First-principles data

* low-density non-crystalline InGaZnO4 (mass density 5.53 g/cm³), Zn atom (bonded to 4 O at 1.95 to 1.99 Å), defect-free, melt-quenched sample 8: LAK on r2SCAN geometries (remark: such values missed their lab check; a learned potential made the glass) ⁶⁷Zn quadrupole coupling C_Q (eQV_zz/h) -14.2 MHz